Calculated properties

We ran BEEF-vdW on Ca₄Cd₄SiGe₃ (space group I4mm, No. 107) (remark: doubtful) and found that its density of states N(E) averaged over approximately E_F ± 0.4 eV is 0.231 states/eV per atom.
When Sc6In3PN2 (space group C2/m) is calculated with optB86b-vdW, the density of states N(E) averaged over approximately E_F ± 0.4 eV is 0.470 states/eV per atom.
When Ag₃Au₅ (space group Amm2, No. 38) is calculated with r²SCAN+SOC, the density of states N(E) averaged over approximately E_F ± 0.4 eV is 0.280 states/eV per atom and the ΔE_mix vs. P63/mmc Au and P63/mmc Ag is -64.80 meV/atom.
We ran AM05 on ZrMn₄Cu (space group F4̄3m, No. 216) and found that its density of states N(E) averaged over approximately E_F ± 0.4 eV is 1.286 states/eV per atom.
We ran HSE06 on CdAlSbO (space group Cm, No. 8) and found that its density of states N(E) averaged over approximately E_F ± 0.4 eV is 0.117 states/eV per atom.
When Nb₂VWAl₂ (space group C2/m, No. 12) is calculated with HSE06, the density of states N(E) averaged over approximately E_F ± 0.4 eV is 0.510 states/eV per atom, the largest normal-mode wavenumber at the simulation cell's Brillouin-zone center is 527.0 1/cm and the ΔE_mix vs. Imma NbVAl and Imma NbWAl is -16.99 meV/atom.
When LiPd2Cu9 (space group P-3m1) is calculated with LDA, the density of states N(E) averaged over approximately E_F ± 0.4 eV is 0.313 states/eV per atom.
We ran r²SCAN on BaCaIrAgN (space group Imma, No. 74) and found that its density of states N(E) averaged over approximately E_F ± 0.4 eV is 0.370 states/eV per atom, its largest normal-mode wavenumber at the simulation cell's Brillouin-zone center is 848.2 1/cm and its ΔE_mix vs. P4/mmm Ba₂IrAgN and P4/mmm Ca₂IrAgN is 66.20 meV/atom.